{"formula": "bare NiAl(110)", "case": "surface Al atom (bonded to 6 Ni and 3 Al, and to S of the adsorbate; 0.1 Å above the adsorbate-free surface's top heavy atom) beside intact adsorbed COS, coverage 1.08 per nm²", "xc": "r2SCAN ΔSCF on r2SCAN+rVV10 geometries", "remark": "its lab check passed, but had no case like this; its calibration, in a metal, may not carry over; at best metastable, as a reacted form is lower", "aluminum 2p3/2 electron binding energy below the Fermi level after calibration against a single experimental peak [eV]": 72.68}
{"formula": "SiCl4 on rutile SnO2(110) with a fluorinated surface of 4.7 terminal and 4.7 bridging F per nm²", "case": "0.78 intact molecules per nm²", "xc": "rev-vdW-DF2//r2SCAN+rVV10", "remark": "not checked against measurements; depends on the slab's thickness; at best metastable, as a reacted form is lower in r2SCAN+rVV10", "ΔE_ads (negative means binding) [eV]": -0.35}
{"formula": "InGaZnO4 quenched into the amorphous state at 270 K ps⁻¹", "case": "O atom (bonded to 1 In, 1 Ga and 1 Zn; 2.67 Å from the defect) at interstitial H (charge -1; as H on metal; nearest metals Zn at 1.7 Å, In at 1.9 Å, Ga at 2.9 Å, In at 3.1 Å and Ga at 3.5 Å)", "xc": "LAK on r2SCAN geometries", "remark": "such values missed their lab check; a learned potential made the glass; usually not the lowest form at this charge; includes a lasting rearrangement of the glass; the sign means little, as η is near 1", "nuclear quadrupole coupling constant C_Q of ¹⁷O [MHz]": -4.52}
{"formula": "Si", "case": "selenium-vacancy complex (V_{Si}–Se_{Si}), net magnetization 2 μB (q = 0), 1 μB (q = -1)", "xc": "r2SCAN", "remark": "the spin is unsure; one charge would lose its carrier to a band; from an extrapolated curve; such barriers missed their lab check, and real ones can be far lower", "Marcus barrier for electron capture in charge state 0 [eV]": 0.06, "height of the crossing point above the initial-state minimum in the configuration coordinate diagram, hole capture at q = -1 [eV]": 1.04, "hole capture barrier from Marcus theory (initial charge state -1) [eV]": 0.77}
{"formula": "aqueous half-reaction [Fe(OH)3(H2O)3] + H⁺ + e⁻ ⇌ [Fe(OH)2(H2O)3] + H2O", "xc": "ωB97M-V/SMD//B3LYP-D4 with no outer waters", "remark": "this method missed its lab check; the method's mean absolute error on like measurements is 0.49 V", "standard potential E° vs. SHE [V]": 0.80}
{"formula": "hydrogen transfer from adsorbed SiH3CH3 to the Si-terminated HfSi(210) surface (b < c < a setting) to form adsorbed SiH2CH3", "xc": "rev-vdW-DF2", "remark": "not checked against measurements", "reaction energy E_rxn, non-interacting separate adsorbates [eV]": -0.11}
{"formula": "Au adatom on Au(111), 1.5% biaxial tension", "xc": "transition-state theory on r2SCAN+rVV10", "remark": "not checked against measurements", "adatom hop rate per path along the easy diffusion direction at 25 °C [s⁻¹]": 4.3e+09, "adatom hop rate per path along the easy diffusion direction at 100 °C [s⁻¹]": 1.4e+10, "adatom hop rate per path along the easy diffusion direction at 250 °C [s⁻¹]": 5.5e+10}
{"formula": "clean Mo(110)", "case": "C atom (bonded to O and Co, and to 3 Mo of the surface; one of 2 alike) of intact adsorbed CoCp(CO)2, adsorption density 0.89 nm⁻²", "xc": "r2SCAN ΔSCF on r2SCAN+rVV10 geometries", "remark": "its lab check passed, but had no case like this", "carbon 1s electron binding energy below the Fermi level after calibration against a single experimental peak [eV]": 284.61}
{"formula": "4H-SiC", "sg": "P63mc", "case": "oxygen–oxygen complex (O_{i}–O_{i}), 4H polytype, charge 0, Cs symmetry, atom: the defect's O with the shorter distance to its nearest C, with 1 C and 1 Si as neighbours", "xc": "r2SCAN", "valence angle ∠(C–O–Si) [°]": 101}
{"formula": "initially bare Al(111), after adsorbing 4.8 F per nm²", "case": "reaction HF(g) → F(surface) + 1/2 H2(g), 0.83 nm² cell", "xc": "r2SCAN+rVV10", "remark": "this method missed its lab check; a rebuilt layer, which a real surface needn't reach", "coverage-averaged reaction energy, 0 → this coverage [eV]": -1.73}
{"formula": "Ru", "sg": "Fm-3m", "case": "Sb on Ru's site at the intrinsic stacking fault on (111)", "xc": "r2SCAN (VASP)", "Bader charge of Sb at the site nearest the fault plane [e]": 0.4, "d_min(Sb–Ru) at the site closest to the fault plane [Å]": 2.725, "off-center displacement of Sb at the site closest to the fault plane [Å]": 0.07, "antimony Bader net charge away from the fault (bulk-like site) [e]": 0.4, "shortest Sb–Ru bond length far from the fault [Å]": 2.760, "distance of the Sb atom from its ideal site in the bulk-like region far from the fault [Å]": 0.00}
{"formula": "N on O's site in amorphous In-Ga oxide (In:Ga = 2:1)", "case": "Fermi level at the conduction band minimum, against ½N2 and ½O2", "xc": "r2SCAN", "remark": "a learned potential made the glass; not checked against measurements, and a related check on crystals missed; a single hole may be bound too weakly", "site-to-site variation (standard deviation) of ΔH_f for the defect with charge 0 [eV]": 0.14}